UIrSn (P-62m): calculated and measured properties

Lattice constant c. Calculations give 4.025 Å with GGA-PBEsol. Measurements give 4.01 Å (Fe2P type, X-ray diffraction).

Lattice constant a. Calculations give 7.259 Å with GGA-PBEsol. In the lab it is 7.375 Å (Fe2P type, X-ray diffraction).